DFT results

Ge3Si3N8 (Pm), +3% biaxial strain in the (100) plane, other dimensions held
functional: optB88-vdW
calculated smallest direct gap: 2.432 eV

HfSnS3Se (P3m1, trigonal)
functional: PBE+D3(BJ)
calculated smallest direct gap: 1.532 eV